DFT results

r2SCAN molecular dynamics predicts that the recoil ejection of SiF from the surface of H-capped Si(111) (one H per first-layer Si) functionalized with 0.9 F per nm² by displacement of H (kick along the outward normal to the group SiF as a whole, which has 3 Si-Si bonds to the surface and whose Si lies 1.63 Å below the highest atom, 1.15 nm² cell at 0 K, one trajectory after a recoil of 8.119 eV) has a max. displacement in the slab as the SiF group gets clear of 0.34 Å.
r2SCAN molecular dynamics gives the recoil ejection of NH from the surface of β-Si3N4(0001) with 6.0 Cl and 6.0 NH per nm² (kick along the outward normal to the group NH as a whole, which has 2 N-Si bonds to the surface and whose N lies 1.88 Å below the highest atom, 1.50 nm² cell at 0 K, one trajectory after a recoil of 11.86 eV) a max. displacement in the slab as the NH group gets clear of 1.03 Å.